the reaction CH3NCH* + O* → CH3NC* + OH* on Mo(321) was studied in rev-vdW-DF2 (remark: not checked against measurements), where its ΔEr (each adsorbed species calculated separately) equals 0.35 eV.
Within HSE06+rVV10 on r2SCAN+rVV10 geometries, single Sb atom on freestanding 1H-MoSe₂ monolayer with two adjacent Se column vacancies (four Se atoms missing) (adsorption site, 77-atom periodic sheet) is found to have an ε_HOMO relative to E_vac on the atom's side of -5.58 eV and an E_LUMO − E_vac (atom side) of -4.80 eV.
The (102) surface of PtSi (Pnma) (outer planes as cut: Pt/Si/Pt/Si at depths of 0.0/0.6/0.7/1.0 Å, axes: 5.7 × 3.6 × 6.0 Å) was studied in rev-vdW-DF2 (remark: not checked against measurements), where its surface energy per unit area equals 1.69 J/m2.
Within rev-vdW-DF2, iPrOH adsorbed on Co(0001), with a full layer of H in fcc hollows (molecularly adsorbed at 1.19 per nm²) (remark: not checked against measurements) is found to have an adsorption energy E_ads (negative = exothermic) of -0.33 eV.
tetragonal (P42/nmc) Hf0.5Zr0.5O2 with Ba on 6.25% of the cation sites and compensating vacancies on 3.12% of the O sites (stress-free, one quasi-random Hf15Zr15Ba2O62 cell) was studied in HSE (remark: not checked against measurements; the tetragonal cell is distorted, and is tetragonal only on average), where its calculated band gap Eg (counting any defect levels) equals 5.60 eV.
the aqueous oxidation of the Si-H bond of Si(SiH3)(CH3)(OH)-H (a cluster model of silicon with carbon) by peracetic acid (stepwise oxidation mechanism, 3 additional explicit waters, etchant concentration 1 mol/L) was studied in ωB97M-V/SMD//B3LYP-D4 (remark: this method missed its lab check), where its ΔEel(separated reactants → reactant complex) equals -35.9 kJ mol⁻¹, its ΔE_elec of TS1 (Si-O formation) vs. separated reactants equals 32.1 kJ mol⁻¹, its ΔE_elec of the intermediate (adduct) vs. separated reactants equals 24.9 kJ mol⁻¹, its electronic energy of the second transition state relative to the separated reactants (H-O forms, Si-H breaks and O-O breaks) equals 60.6 kJ/mol and its product complex (PC) electronic energy relative to infinitely separated reactants equals -497.8 kJ mol⁻¹.
Within r²SCAN, a Ga atom (neighbours O at 1.82, 1.87 and 1.94 Å; nearest metal Zn at 2.80 Å; 2.2 Å from the defect) with the most spin in its sphere at an O vacancy (charge +1; the missing O was bonded to 1 In and 2 Ga; nearest metals In at 2.1 Å, Ga at 2.2 Å, Ga at 2.4 Å, Ga at 3.2 Å and In at 3.8 Å) in amorphous mixed oxide of indium, gallium and zinc in the atomic proportions 3:2:1 (remark: a learned potential made the glass; this form is never the stable one in HSE06) is found to have a spin-up minus spin-down s-electron count in the atomic PAW sphere of 0.161 electrons, an atomic p spin population (PAW sphere) of 0.129 electrons and a l = 2 spin population in the atom's PAW augmentation sphere of -0.002 electrons.
the gas-phase dissociative ionization e⁻ + TeCl(SMe) → TeCl + SMe⁺ + 2 e⁻ was studied in CCSD(T)//ωB97X-D3(BJ) (remark: not checked against measurements), where its thermochemical reaction threshold ΔE(0 K) equals 11.40 eV.
the reaction Si(CH3)3(OC(CF3)(CHC(CF3)(O)))* → hfac* + Si(CH3)3* on Ru(0001) (hfac: hexafluoroacetylacetonate) was studied in harmonic transition-state theory on rev-vdW-DF2 (remark: this method missed its lab check on barriers), where its log10 of the forward rate constant in s⁻¹ at 200 °C equals 2.5, its log10 of the forward rate constant in s⁻¹ at 300 °C equals 4.1, its log10 of the forward rate constant in s⁻¹ at 400 °C equals 5.3, its common logarithm of the rate constant of the back reaction in s⁻¹ per site, at 300 °C and unit coverages equals 3.7 and its common logarithm of the reaction probability per molecule striking the surface from the gas at 300 °C equals 0.0.
Within RPBE//rev-vdW-DF2, tugarinovite (molybdenum(IV) oxide) (remark: not checked against measurements) is found to have a ΔfG at T = 200 °C, harmonic, referenced to Mo(s) + O₂(g) at p(O₂) = 1 bar of -1.411 eV atom⁻¹, a ΔfG at T = 300 °C, harmonic, referenced to Mo(s) + O₂(g) at p(O₂) = 1 bar of -1.348 eV atom⁻¹ and a ΔfG at T = 400 °C, harmonic, referenced to Mo(s) + O₂(g) at p(O₂) = 1 bar of -1.285 eV atom⁻¹.
Within r²SCAN, Pt on Ge's site in diamond-cubic Ge (Fd-3m) (at the measured lattice, charge -2, atom: Ge with 1 Pt at 2.37 Å and 3 Ge at 2.42 to 2.46 Å, 2.4 Å from the defect) is found to have a ground-state q_Bader(Ge) of 0.19 e and a change in Ge Bader charge relative to the perfect crystal of 0.19 e.
Within HSE06-D3(BJ)//r2SCAN+rVV10, the etch step (*Si)2(*SiF)GeF + HF(g) → (*Si)(*SiF)GeF2 + *SiH (HF breaking the Ge-Si back bond) on Si0.5Ge0.5(100)-(2×1), with one F on each dimer atom (at a site where one Ge atom starts bonded to F at 1.74, Si at 2.40, Si at 2.41, Si at 2.46 Å, 1.22 nm² cell) (remark: r2SCAN+rVV10 missed its lab check on barriers; one random arrangement of the alloy) is found to have an activation barrier relative to the adsorbed state of 1.94 eV, a transition state energy with respect to the separated reactants of 1.48 eV and an Eb,rev of 1.24 eV.
Within ωB97M-V/SMD//B3LYP-D4, the aqueous cleavage of the Ge-S bond of Ge(OH)3-SGeH3 (a cluster model of sulfur-passivated germanium) by HCl (with 3 extra water molecules treated explicitly, 1 mol L⁻¹ preassembled etchant, via an associative pathway) (remark: this method missed its lab check) is found to have an activation free energy at 25 °C (largest rise from the reactants or any earlier minimum) of 74.5 kJ mol⁻¹ and a per-bond log10 TST rate (rate in s⁻¹) for 1 M preassociated etchant at T = 25 °C of -0.3.
ZrGa₂ (Cmmm, no. 65) (structure optimized with r2SCAN, axes chosen so that b > c > a) was studied in r²SCAN, where its specific Sharvin conductance, (111) plane equals 0.420 ×10¹⁵ S/m².
AuAl₂ (gold dialuminide) (Fm-3m, no. 225) (cubic fluorite, shear plane (001), shear direction [100], all other σij = 0) was studied in r²SCAN (remark: not checked against measurements; the structure may change to another form before the highest stress), where its shear strain (engineering) at peak stress equals 24.5 %.
Within harmonic transition-state theory on rev-vdW-DF2, the reaction SiF2I2* → SiF2I* + I* on Ni-terminated δ-Ni2Si(100) (axes b < a < c) (remark: this method missed its lab check on barriers) is found to have a log10 of the forward rate constant in s⁻¹ at 200 °C of 9.8, a log10 of the forward rate constant in s⁻¹ at 300 °C of 10.3, a log10 of the forward rate constant in s⁻¹ at 400 °C of 10.6 and a common logarithm of the reaction probability per molecule striking the surface from the gas at 300 °C of 0.0.